Simulation summary

At the DFT-HSE06 level, Ta2Ge in I4/mmm, tetragonal shows an elastic Debye temperature of 348.5 K.

According to DFT-r2SCAN, Ca3Y in Cmmm, orthorhombic (pressure: 8 GPa) has a lattice constant a of 3.878 Å, a lattice constant b of 5.577 Å, a lattice constant c of 11.35 Å, a density of 2.830 g/cm³, a mean distance to the nearest neighbour of 3.390 Å and a shortest distance from Ca to its first shell of neighbours of 3.388 Å.

According to DFT-r2SCAN, Mg4IrNiIn2 in P-6m2, hexagonal has a bulk modulus of 82 GPa.

At the RPA@r2SCAN level, Ti2MoRh in P4/mmm, tetragonal (ordered P4/mmm structure with 33% unlike-atom pairs) shows an energy relative to the Fm-3m order of -3.611 meV/atom.

According to MGGAC, Na3CrO4 in I-42m has a magnetic moment of 0.1 μB/atom.

At the HSE06+D3 level, Nb2Te9 in C2/c, monoclinic shows a theoretical band gap of 1.0 eV.

At the SOGGA level, NaHg2GaS4 in I-42m (+2.25% biaxial strain in the (001) plane) shows an electron effective mass of 0.11 m_e.

At the DFT-HSE06 level, Hf3Si2 in P4/mbm, tetragonal shows a volume of 18 Å³/atom.

According to SCAN+rVV10, NaBaAgTiS4 in I-4, tetragonal has an electron effective mass of 1.27 m_e.

At the MS-PBEl level, Cu2BiMnSe4 in I-42m (remark: doubtful: it includes the strain energy of another functional's geometry) shows a formation energy of -0.2 eV/atom.

At the DFT-PBEsol level, Au5Ge in C2/m shows a formation energy of 0.0 eV/atom.

According to MACE-MPA-0 (machine-learned potential), RuCu3Al4 in P4/mmm, tetragonal has a bulk modulus of 148 GPa.